MnHfP in Pnma (transition: Curie) was studied in PBE disordered spins, mean field, where its mean-field Curie temperature from disordered spins equals 975 K.